Computed values

crystal & symmetry & case & method & remark & result \\
\hline
hafnium(IV) oxide (HfO2) & Pca21, no. 29 & Sr-for-Hf substitution next to a Sr-for-Hf substitution, charge -1, spin 1/2, about C1 symmetry, nucleus: O with 1 O at 2.06 Å and 4 Hf at 2.14 to 2.29 Å, 2.06 Å from the atom with the most spin & r²SCAN on HSE06 geometries & the electron may be partly the host's own; in a test radical the isotropic part was over 25% off the all-electron value & isotropic part of the ¹⁷O hyperfine tensor -96.4 MHz; anisotropic part b of the ¹⁷O hyperfine interaction (A∥ = a_iso + 2b) -56.7 MHz \\
monoclinic ZrO2 & P21/c & Sc on Zr's site next to interstitial H, charge +1, spin 1/2, about C1 symmetry, nucleus: O with 1 H at 1.85 Å, 2 Zr at 2.07 to 2.20 Å and 1 Sc at 2.11 Å, 2.68 Å from the atom with the most spin & HSE06 hybrid DFT & a lower, rearranged state exists & isotropic part of the ¹⁷O hyperfine tensor -15.1 MHz; anisotropic part b of the ¹⁷O hyperfine interaction (A∥ = a_iso + 2b) -12.6 MHz; electric quadrupole interaction constant eQV_zz/h of O-17 -1.21 MHz; η 0.25; spin-up minus spin-down electron count in the atom's Voronoi cell 0.074 electrons; s contribution to the site's PAW-sphere spin magnetisation 0.002 electrons \\
theta-aluminum(III) oxide & - & F-for-O substitution next to H at an interstitial site, charge -1, spin 1/2, on the O site with 3 Al at a mean 1.83 Å, about C1 symmetry, nucleus: O with 3 Al at 1.78 to 1.85 Å, 3.37 Å from the atom with the most spin & PBEsol on HSE06 geometries & this charge is never the stable one & isotropic part of the ¹⁷O hyperfine tensor -80.5 MHz; anisotropic part b of the ¹⁷O hyperfine interaction (A∥ = a_iso + 2b) -4.25 MHz; electric quadrupole interaction constant eQV_zz/h of O-17 2.96 MHz; spin-up minus spin-down electron count in the atom's Voronoi cell 0.050 electrons \\